First-principles data

According to DFT-r2SCAN, a neutral Cr vacancy in MgFeCr3AlO8 (R3m) (28-atom cell) (remark: not the ground state) has a density of states within about 0.4 eV of the Fermi level of 0.146 states/eV per atom, a spin polarisation near the Fermi level of 13.06 %, a net spin moment of the cell of 24 μB and a largest spin moment on one atom of 3.842 μB.
According to rev-vdW-DF2, a neutral Sb vacancy (site 2 of 2) in ScBiSb2Te6 (Cm) (30-atom cell, from the pure elements) (remark: doubtful: it includes the strain energy of another functional's geometry) has a formation energy of 1.84 eV.
According to DFT-r2SCAN, a neutral Ge vacancy (site 4 of 13) in Sn3Ge13 (Cm) (48-atom cell) has a density of states within about 0.4 eV of the Fermi level of 0.142 states/eV per atom.
At the PET-OMat-S (machine-learned potential) level, Co substituting for Pt in CaPtIn5 (P4/mmm) (1 in 4) shows a substitution energy of 1.52 eV.
At the PET-OMAD-S (machine-learned potential) level, InGa2Al2Sb5 (Cm) shows a shear modulus (Hill average) of 24.99 GPa, a Young's modulus (Hill average) of 63.85 GPa, a Poisson's ratio (Hill average) of 0.277, a Vickers hardness (empirical estimate) of 3.774 GPa, a longitudinal speed of sound in a polycrystal of 3.990 km/s and a transverse speed of sound in a polycrystal of 2.215 km/s.
According to DFT-HSE06, a Si substitutional on O in spinel Mg2GeO4 (1 in 32) has a lattice constant a of 8.356 Å, a mean distance from the doped site to its nearest neighbour of 2.163 Å and a change in volume per atom of 3.948 %.
According to PBEsol+SOC, the (100) surface of CeTeCl (P4/nmm) (4.4 Å film) has a density of states within about 0.2 eV of the Fermi level of 2.958 states/eV per atom, a largest spin moment on one atom of 0.923 μB and a largest orbital moment on one atom, in size of 1.156 μB.
According to PET-OMat-S (machine-learned potential), neutral antisite Nb on the W sublattice (next to 2 Nb and 6 Ta) in Ta2NbW3 (Cmmm) (36-atom cell, from the pure elements) has a formation energy of 0.18 eV.
According to v2-sregTM, a neutral vacant Ru site in V3RuRh4 (Amm2) (32-atom cell) has a density of states within about 0.4 eV of the Fermi level of 1.000 states/eV per atom, a spin polarisation near the Fermi level of 3.69 %, a net spin moment of the cell of 4.197 μB and a largest spin moment on one atom of 0.591 μB.
According to N12, the (010) face of CoPt5 (Cmmm) (17.4 Å film) (remark: doubtful: it includes the strain energy of another functional's geometry) has a surface energy of 1.91 J/m².
At the DFT-r2SCAN level, the (010) surface of Mg2ZnSi (Amm2) (5.8 Å film) shows a mean distance to the nearest neighbour of 2.540 Å, a distance between the film's outermost nuclei of 3.986 Å and a shortest distance between two atoms of 2.375 Å.
At the BLYP level, a Sb substitutional on Pt in Pt2B (P6_3/mmc) (1 in 16) shows a density of states within about 0.4 eV of the Fermi level of 0.382 states/eV per atom.
According to PET-OMat-S (machine-learned potential), SrCaMgP2 (Cmc2_1) has a formation energy of -1.08 eV per atom.
According to SevenNet-0 (machine-learned potential), ScIrAl2 (Cmcm) has a volume of 17.2 Å³ per atom.
According to DFT-PBEsol, an Al substitutional on Si in Pd5Si (Cmcm) (1 in 6) has a substitution energy of -0.20 eV.
At the DFT-r2SCAN level, a neutral vacant Cd site (site 2 of 4) in MgCd2S3 (Cm) (36-atom cell) shows a mean outward shift of the defect site's first shell of neighbours of -0.035 Å and a largest shift of a host atom of 0.056 Å.
According to DFT-r2SCAN, a Bi substitutional on Pb in Pb2CdS2Se (I4/mmm) (1 in 10) has a substitution energy of 1.18 eV.
At the DFT-PBEsol level, In6As5P (P31m) shows a longitudinal speed of sound in a polycrystal of 4.100 km/s, a transverse speed of sound in a polycrystal of 2.188 km/s and an elastic Debye temperature of 240.3 K.
At the rev-vdW-DF2 level, a sheet of GeSSe (P21/c) (1 layer) shows an electron affinity of 4.13 eV.
According to SevenNet-l3i5 (machine-learned potential), TaIrCu2Ni2 (Imm2) has a volume of 12.5 Å³ per atom.
According to DFT-r2SCAN, Sr2Ni3 (Immm) has a lattice constant a of 4.202 Å, a lattice constant b of 5.209 Å, a lattice constant c of 9.280 Å, a density of 5.744 g/cm³, a mean distance to the nearest neighbour of 2.664 Å and a shortest distance between two atoms of 2.367 Å.
At the BEEF-vdW level, a Nb substitutional on W (site 1 of 2) in W4MoC5 (P-6m2) (1 in 16) (remark: doubtful: it includes the strain energy of another functional's geometry) shows a substitution energy of -0.03 eV.
According to DFT-r2SCAN, the (010) face of Sc4ZrN5 (Immm) (4.5 Å film) has a mean distance to the nearest neighbour of 2.134 Å, a distance between the film's outermost nuclei of 2.169 Å and a shortest distance between two atoms of 2.065 Å.
At the DFT (LDA) level, a neutral Ta vacancy (next to 5 Al, 7 Cu, 3 Ta and 1 W) in Ta3WCu4Al4 (Cm) (36-atom cell) shows a density of states within about 0.4 eV of the Fermi level of 0.482 states/eV per atom.